Calculated properties

We ran DFT-HSE06 on Sn₂In₂STe₄ (P3̄m1, no. 164) and found that its density of electronic states g(E) within roughly 0.2 eV on either side of the Fermi level is 0.031 states/eV per atom.

When LiC₂HO₂ (P1̄, no. 2) (uniaxial strain ε = -1.5% along [100]) is calculated with PET-MAD-S 1.6 (machine-learned potential), the ΔE vs. the undeformed cell is 0.418 meV per atom and the uniaxial stress σ (positive in tension) is -0.808 GPa.

When CuAg₂C₃N₃S₃ (Cm, no. 8) is calculated with DFT-HSE06, the computed direct gap E_g,dir is 3.577 eV.

When Al₄P₂AsSb (P4̄m2, no. 115) is calculated with DFT-PBEsol, the mean atomic volume is 23 A^3/atom.

We ran revPBE0 on ScAsS₃ (R3c, no. 161) and found that its computed band gap is 3.4 eV.

We ran r2SCAN+D3(BJ)-ATM on scheelite lutetium vanadate and found that its average high-frequency dielectric constant is 4.863, its orientationally averaged refractive index in the long-wavelength limit is 2.205 and its optical birefringence (extraordinary minus ordinary) is -0.115.

We ran AM05 on Sc₃IrGa₂Al₃ (P6̄2m, no. 189) and found that its ΔH_f is -0.8 eV atom⁻¹.

Measurements on Te (P3121) at ambient pressure find a band gap of 0.33 eV (0 K). We ran DFT-HSE06 on tellurium (Te) (P3₁21, no. 152) (external pressure of 0.5 GPa) and found that its computed band gap is 0.8 eV.